1. MgHfAs2 (I-42d): SevenNet-l3i5 (machine-learned potential) shear modulus (Hill average) 10.33 GPa, Young's modulus (Hill average) 29.16 GPa, elastic constant C11 62.67 GPa, elastic constant C12 51.17 GPa, elastic constant C13 50.97 GPa, elastic constant C33 67.67 GPa
2. Zn4TeSe3 (P-43m, No. 215): Stillinger-Weber (force field) shear modulus (Hill average) 32.85 GPa, Young's modulus (Hill average) 85.57 GPa, highest zone-centre vibration of the computed cell 323.4 cm⁻¹, energy of mixing from ZnSe and ZnTe in the F-43m structure 17.43 meV/atom
3. GeSb2S2Te2 (R3m, No. 160): LDA shear modulus (Hill average) 28.69 GPa, Young's modulus (Hill average) 71.81 GPa, elastic constant C11 95.25 GPa, elastic constant C12 32.11 GPa, elastic constant C13 32.54 GPa, elastic constant C33 59.35 GPa
4. Ta2Mo3 (Fmmm, No. 69): EAM (force field) shear modulus (Hill average) 96.01 GPa, Young's modulus (Hill average) 253.2 GPa
5. Ge4SSe3 (Pm, No. 6): LDA shear modulus (Hill average) 26.99 GPa, Young's modulus (Hill average) 67.10 GPa, Poisson's ratio (Hill average) 0.243
6. Hf2ZrS6 (C2/m, No. 12): PET-OMAD-S+D3(BJ) (machine-learned potential) shear modulus (Hill average) 32.84 GPa, Young's modulus (Hill average) 80.65 GPa
7. InGaAlP3 (Imm2): PET-MAD-S 1.6 (machine-learned potential) shear modulus (Hill average) 41.43 GPa, Young's modulus (Hill average) 104.8 GPa
8. CoNiCu2Al6 (P3m1, No. 156): PET-OMat-S (machine-learned potential) shear modulus (Hill average) 77.02 GPa, Young's modulus (Hill average) 190.0 GPa, elastic constant C11 216.8 GPa, elastic constant C12 79.82 GPa, elastic constant C13 51.87 GPa, elastic constant C33 268.4 GPa